| compound | case | functional | remark | result |
|---|---|---|---|---|
| W-for-Si substitutional defect at the coincidence heterointerface between C54 TiSi2(001) and Si-terminated 3C-SiC(111) | solute on the Si sublattice 0.7 Å from the interface plane, one solute atom per 0.59 nm² of interface, 3:7 surface-cell coincidence, in-plane rotation of 10.7°, in-plane strains of 1.6% and 1% in SiC, a the shortest and c the longest lattice vector | DFT (r2SCAN) | not checked against measurements; an idealized interface, with no sites tried inside the SiC; the solute relaxes over 1 Å off that site | segregation energy relative to a substitutional site in bulk TiSi2 (negative = favorable segregation) -1.15 eV |
| C54 TiSi2 with Al substituted on Si sites at the (101) twin boundary | 1 solute atom per 0.80 nm², axes chosen with a < b < c | DFT (r2SCAN) | not checked against measurements | energy of the solute at its most stable segregation site minus that on a substitutional site in bulk TiSi2 -0.29 eV |